{"formula": "CsAsN2", "sg": "Fd-3m", "xc": "LAK", "remark": "doubtful", "reciprocal of the direction-averaged inverse hole effective mass [mₑ]": 1.036}